Calculated properties

When the reaction O-InMe2* + MeNH2 → O-InMe(NHMe)* + CH4 (co-reactant's ligand exchange; following O-H* + InMe3 → O-InMe2* + CH4; the grafted In is bonded to one O and one OH of the surface) on α-cristobalite SiO2(101) with 4.9 single silanols per nm² (1.63 nm² cell) is calculated with transition-state theory on HSE06-D3(BJ)//r2SCAN+rVV10 with a CCSD(T) cluster correction (remark: r2SCAN+rVV10 missed its lab check on barriers), the log10 of the rate constant (s⁻¹) for reaction from the adsorbed state at 100 °C is -4.9, the log10 of the rate constant (s⁻¹) for reaction from the adsorbed state at 200 °C is -1.3, the log10 of the rate constant (s⁻¹) for reaction from the adsorbed state at 300 °C is 1.1 and the log10 of the rate constant (s⁻¹) for reaction from the adsorbed state at 400 °C is 2.8.